First-principles data

* LaCBr in C2/m: r²SCAN+rVV10 volume 25.2 Å³/atom
* VNiSi2 in Cmmm: r2SCAN volume 12.1 Å³/atom
* Nb5B3 in Cmmm: r2SCAN volume 13.2 Å³/atom
* Ti3Ag2Ge3 in P21/c: r2SCAN volume 16.7 Å³/atom
* AlNbMoO7 in P21: HSE06+D3 volume 11.3 Å³/atom
* AlReO4 in I41md: r2SCAN volume 9.9 Å³/atom
* MgTiO2 in P63/mmc: r²SCAN+U volume 9.4 Å³/atom
* Zn2Ga3Ge5 in P-3m1: PBEsol volume 20.9 Å³/atom
* Zr4V3CrAs4 in P4/mmm: r2SCAN volume 16.9 Å³/atom
* FePdSnGeS4 in P21/c, spin-unpolarized: r²SCAN+rVV10 volume 17.8 Å³/atom
* ErZrSbO5 in Pbca, no spin: r²SCAN+rVV10 volume 14.4 Å³/atom
* CaAl2TaS6 in P2/m: r2SCAN volume 21.2 Å³/atom